[transition-state theory on r2SCAN+rVV10] amorphous SiO2 with 4.1 OH per nm², carrying the product of O-H* + Ru(EtCp)(dmpd) → O-Ru(EtCp)* + Hdmpd, reaction Ru(EtCp)* + H2 → RuH(EtCp)* + H* (with that H on an atom that held the fragment), 1.45 nm² periodic slab, gas held at 10 Pa (remark: not checked against measurements; one patch of a glass that a learned potential made; the precursor's own reaction is doubtful; the product can fall back, so it assumes a further step that takes 1 s; the product is barely a minimum; the reference surface isn't in its lowest form; the reference surface relaxed to a lower form; the slab has a lower form): log10 of the net rate per site in s⁻¹ at 150 °C, ignoring competing reactions = -16.5, log10 of the net rate per site in s⁻¹ at 250 °C, ignoring competing reactions = -15.4, log10 of the net rate per site in s⁻¹ at 350 °C, ignoring competing reactions = -14.6, log10 of the net rate per site in s⁻¹ at 450 °C, ignoring competing reactions = -14.1